Simulation summary

Mo at the Σ5 symmetric tilt grain boundary on the (310) plane with [001] tilt axis in fcc Cu (one impurity atom per 0.81 nm²) was studied in GGA-PBEsol (remark: the same calculation in r2SCAN missed its lab check), where its minimum segregation energy over all sites, relative to a substitutional site in bulk Cu (negative if bound) equals -0.78 eV.